Simulation summary

HSE06-D3(BJ)//r2SCAN+rVV10 predicts that (1-ethyl-1,4-cyclohexadiene)(ethylbenzene)ruthenium adsorbed on methylated a-SiO2 (SiOCH model) with 2.8 Si-CH3 and 1.4 OH per nm² (1.45 nm² of surface per supercell) (remark: not checked against measurements; one patch of a glass that a learned potential made; the slab may have a lower form) has a molecular adsorption energy (negative if bound) of -1.01 eV.